Calculated properties

LAK on r2SCAN geometries run on amorphous indium zinc oxide with an atomic In:Zn ratio of 2:1, In atom (bonded to 6 O; 3.80 Å from the defect) at interstitial H (charge -1; as H on metal; nearest metals In at 1.8 Å, In at 1.9 Å, Zn at 2.6 Å, In at 3.2 Å and Zn at 3.5 Å) (remark: such values missed their lab check, which had only other elements; a learned potential made the glass; usually not the lowest form at this charge) finished: nuclear quadrupole interaction constant C_Q(¹¹⁵In) = 165 MHz
DFT (r2SCAN) run on amorphous oxide with a metal composition of In:Ga:Zn = 3:1:1, In atom (bonded to 6 O at 2.09 to 2.26 Å), defect-free, melt-quenched sample 7 (remark: such values missed their lab check, which had only other elements; a learned potential made the glass) finished: nuclear quadrupole interaction constant C_Q(¹¹⁵In) = -139 MHz, electric-field-gradient (EFG) asymmetry η = 0.69
LAK on r2SCAN geometries run on amorphous indium gallium oxide with an atomic In:Ga ratio of 1:1, In atom (bonded to 5 O; 3.64 Å from the defect) at an O vacancy (charge +2; the missing O was bonded to 1 In and 2 Ga; nearest metals Ga at 1.9 Å, Ga at 2.1 Å, In at 2.4 Å, In at 3.4 Å and In at 3.6 Å) (remark: such values missed their lab check, which had only other elements; a learned potential made the glass) finished: nuclear quadrupole interaction constant C_Q(¹¹⁵In) = 147 MHz
LAK on r2SCAN geometries run on amorphous oxide with a metal composition of In:Ga:Zn = 3:2:1, In atom (neighbours O at 2.08, 2.12, 2.13, 2.33 and 2.38 Å; H at 1.93 Å; nearest metal In at 3.12 Å; 1.93 Å from the defect) at an O vacancy holding one H (charge +1; as H on metal; the missing O was bonded to 3 In and 1 Ga; nearest metals In at 2.1 Å, In at 2.3 Å, In at 2.3 Å, Ga at 2.4 Å and Ga at 3.7 Å) (remark: such values missed their lab check, which had only other elements; a learned potential made the glass) finished: nuclear quadrupole interaction constant C_Q(¹¹⁵In) = 335 MHz, electric-field-gradient (EFG) asymmetry η = 0.36
DFT (r2SCAN) run on amorphous oxide with a metal composition of In:Ga:Zn = 5:1:6, In atom (bonded to 6 O at 2.09 to 2.35 Å), defect-free, melt-quenched sample 5 (remark: such values missed their lab check, which had only other elements; a learned potential made the glass) finished: nuclear quadrupole interaction constant C_Q(¹¹⁵In) = -163 MHz, electric-field-gradient (EFG) asymmetry η = 0.63
HSE06 on r2SCAN geometries run on amorphous indium gallium oxide with an atomic In:Ga ratio of 1:2, In atom (bonded to 5 O at 2.04 to 2.25 Å), defect-free, melt-quenched sample 6 (remark: such values missed their lab check, which had only other elements; a learned potential made the glass) finished: nuclear quadrupole interaction constant C_Q(¹¹⁵In) = -243 MHz
LAK on r2SCAN geometries run on amorphous oxide with a metal composition of In:Ga:Zn = 2:3:1, In atom (neighbours O at 2.16, 2.20, 2.21, 2.22 and 2.49 Å; H at 1.81 Å; nearest metal Ga at 3.02 Å; 1.81 Å from the defect) at an O vacancy with one H 2.1 Å away (charge -1; as H on metal; the missing O was bonded to 1 In and 2 Ga; the metals nearest to the vacant site are Ga at 1.6 Å, Ga at 1.6 Å, In at 2.3 Å, Ga at 3.5 Å and Ga at 3.8 Å) (remark: such values missed their lab check, which had only other elements; a learned potential made the glass; metals trap two of the electrons, and in HSE06 such forms are almost never as stable as charge +1) finished: nuclear quadrupole interaction constant C_Q(¹¹⁵In) = -302 MHz, electric-field-gradient (EFG) asymmetry η = 0.28
DFT (r2SCAN) run on amorphous indium gallium oxide with an atomic In:Ga ratio of 2:1, In atom (bonded to 5 O; to 6 O without the defect; 3.92 Å from the defect) at interstitial H (charge -1; as H on metal; nearest metals Ga at 1.6 Å, In at 2.1 Å, In at 2.6 Å, In at 3.2 Å and In at 3.5 Å) (remark: such values missed their lab check, which had only other elements; a learned potential made the glass; usually not the lowest form at this charge) finished: nuclear quadrupole interaction constant C_Q(¹¹⁵In) = 300 MHz, electric-field-gradient (EFG) asymmetry η = 0.77
HSE06 on r2SCAN geometries run on amorphous indium zinc oxide with an atomic In:Zn ratio of 1:2, In atom (bonded to 6 O; 2.60 Å from the defect) at interstitial H (charge +1; as a hydroxyl; nearest metals Zn at 2.4 Å, Zn at 2.5 Å, Zn at 2.5 Å, In at 2.6 Å and Zn at 2.6 Å) (remark: such values missed their lab check, which had only other elements; a learned potential made the glass) finished: nuclear quadrupole interaction constant C_Q(¹¹⁵In) = 185 MHz
LAK on r2SCAN geometries run on amorphous In₂O₃, In atom (bonded to 6 O; 2.74 Å from the defect) at interstitial H (charge -1; as H on metal; nearest metals In at 1.9 Å, In at 2.7 Å, In at 2.9 Å, In at 3.1 Å and In at 3.2 Å) (remark: such values missed their lab check, which had only other elements; a learned potential made the glass; usually not the lowest form at this charge) finished: nuclear quadrupole interaction constant C_Q(¹¹⁵In) = 203 MHz
HSE06 on r2SCAN geometries run on amorphous indium zinc oxide with an atomic In:Zn ratio of 5:1, In atom (bonded to 6 O; 2.90 Å from the defect) at interstitial H (charge +1; as a hydroxyl; nearest metals In at 2.7 Å, Zn at 2.7 Å, In at 2.8 Å, In at 2.9 Å and In at 3.2 Å) (remark: such values missed their lab check, which had only other elements; a learned potential made the glass; includes a lasting rearrangement of the glass) finished: nuclear quadrupole interaction constant C_Q(¹¹⁵In) = -262 MHz
LAK on r2SCAN geometries run on amorphous indium zinc oxide with an atomic In:Zn ratio of 1:3, In atom (bonded to 5 O; to 6 O without the defect; 2.37 Å from the defect) at an O vacancy holding one H (charge +1; as H on metal; the missing O was bonded to 2 In and 2 Zn; nearest metals Zn at 1.9 Å, Zn at 2.2 Å, In at 2.4 Å, In at 2.4 Å and Zn at 3.1 Å) (remark: such values missed their lab check, which had only other elements; a learned potential made the glass) finished: nuclear quadrupole interaction constant C_Q(¹¹⁵In) = -307 MHz
DFT (r2SCAN) run on amorphous oxide with a metal composition of In:Ga:Zn = 1:4:1, In atom (bonded to 6 O; 2.72 Å from the defect) at interstitial H (charge -1; as a hydroxyl; nearest metals Ga at 2.4 Å, In at 2.7 Å, Ga at 3.0 Å, Ga at 3.3 Å and Ga at 3.4 Å) (remark: such values missed their lab check, which had only other elements; a learned potential made the glass; metals trap two of the electrons, and in HSE06 such forms are almost never as stable as charge +1; includes a lasting rearrangement of the glass) finished: nuclear quadrupole interaction constant C_Q(¹¹⁵In) = 147 MHz, electric-field-gradient (EFG) asymmetry η = 0.49
HSE06 on r2SCAN geometries run on amorphous indium gallium oxide with an atomic In:Ga ratio of 3:1, In atom (bonded to 5 O at 2.08 to 2.28 Å), defect-free, melt-quenched sample 8 (remark: such values missed their lab check, which had only other elements; a learned potential made the glass) finished: nuclear quadrupole interaction constant C_Q(¹¹⁵In) = -272 MHz
DFT (r2SCAN) run on amorphous oxide with a metal composition of In:Ga:Zn = 10:1:1, In atom (with a share of the trapped electrons; neighbours O at 2.16, 2.17, 2.25, 2.30 and 2.39 Å; nearest metal In at 2.89 Å; 4.62 Å from the defect) at interstitial H (charge -1; as a hydroxyl; nearest metals Ga at 2.5 Å, In at 2.7 Å, In at 2.9 Å, In at 2.9 Å and In at 2.9 Å) (remark: such values missed their lab check, which had only other elements; a learned potential made the glass; metals trap two of the electrons, and in HSE06 such forms are almost never as stable as charge +1) finished: nuclear quadrupole interaction constant C_Q(¹¹⁵In) = 153 MHz, electric-field-gradient (EFG) asymmetry η = 0.62
HSE06 on r2SCAN geometries run on low-density amorphous InGaZnO₄ (5.24 g/cm³), In atom (with a share of the trapped electrons; neighbours O at 2.07, 2.18, 2.20, 2.37 and 2.37 Å; nearest metal In at 2.83 Å; 2.79 Å from the defect) at interstitial H (charge -1; as a hydroxyl; nearest metals Zn at 2.5 Å, Zn at 2.6 Å, In at 2.8 Å, Ga at 2.9 Å and Zn at 3.1 Å) (remark: such values missed their lab check, which had only other elements; a learned potential made the glass; the structure isn't a minimum in HSE06; metals trap two of the electrons, and in HSE06 such forms are almost never as stable as charge +1) finished: nuclear quadrupole interaction constant C_Q(¹¹⁵In) = -211 MHz, electric-field-gradient (EFG) asymmetry η = 0.33
DFT (r2SCAN) run on amorphous oxide with a metal composition of In:Ga:Zn = 5:1:3, In atom (neighbours O at 2.07, 2.09, 2.14 and 2.24 Å; H at 1.80 Å; nearest metal Zn at 2.92 Å; 1.8 Å from the defect) at interstitial H (charge -1; as H on metal; nearest metals In at 1.8 Å, In at 1.9 Å, Zn at 2.8 Å, Ga at 2.9 Å and Zn at 3.2 Å) (remark: such values missed their lab check, which had only other elements; a learned potential made the glass; usually not the lowest form at this charge) finished: nuclear quadrupole interaction constant C_Q(¹¹⁵In) = -187 MHz, electric-field-gradient (EFG) asymmetry η = 0.13
HSE06 on r2SCAN geometries run on amorphous oxide with a metal composition of In:Ga:Zn = 4:1:1, In atom (bonded to 5 O at 2.10 to 2.21 Å), defect-free, melt-quenched sample 5 (remark: such values missed their lab check, which had only other elements; a learned potential made the glass) finished: nuclear quadrupole interaction constant C_Q(¹¹⁵In) = 176 MHz
DFT (r2SCAN) run on amorphous oxide with a metal composition of In:Ga:Zn = 2:1:2, In atom (bonded to 6 O; to 5 O without the defect; 3.75 Å from the defect) at interstitial H (charge -1; as H on metal; nearest metals Zn at 1.7 Å, Zn at 1.7 Å, In at 3.2 Å, In at 3.2 Å and Zn at 3.5 Å) (remark: such values missed their lab check, which had only other elements; a learned potential made the glass; usually not the lowest form at this charge) finished: nuclear quadrupole interaction constant C_Q(¹¹⁵In) = -239 MHz, electric-field-gradient (EFG) asymmetry η = 0.82
HSE06 on r2SCAN geometries run on amorphous oxide with a metal composition of In:Ga:Zn = 1:1:2, In atom (bonded to 5 O and 1 H; to 6 O without the defect; 2.37 Å from the defect) at an O vacancy holding two H (charge +2; as one H on metal and a hydroxyl; the missing O was bonded to 2 In and 2 Zn; nearest metals Zn at 1.9 Å, In at 2.2 Å, In at 2.5 Å, Zn at 2.6 Å and Ga at 3.3 Å) (remark: such values missed their lab check, which had only other elements; a learned potential made the glass) finished: nuclear quadrupole interaction constant C_Q(¹¹⁵In) = 153 MHz